## monoclinic WMoGe<sub>4</sub> [C2/m, No. 12]
SevenNet-0 (machine-learned potential) results
formation enthalpy: -0.12 eV/atom

## monoclinic Ca<sub>4</sub>Co<sub>4</sub>BCSi<sub>2</sub> [C2/m, No. 12]
N12 results
formation enthalpy: -0.22 eV/atom